DFT results

r²SCAN+rVV10 run on K2LiScH6 in Fm-3m finished: magnetic moment per atom = 0.0 μB/atom